Ag2Zn8Ga in No. 12 / PET-OMAD-S (machine-learned potential) (remark: without LO-TO splitting) / highest phonon wavenumber at q = 0 (without LO–TO splitting) 190 cm^-1